Computed values

1. In2CO3 in P63/mcm: PBEsol calculated energy gap 0.00 eV
2. WZr3N4 in P-6m2: PET-OMAD-S (machine-learned potential) (remark: without LO-TO splitting) highest Γ-point phonon frequency 626 cm-1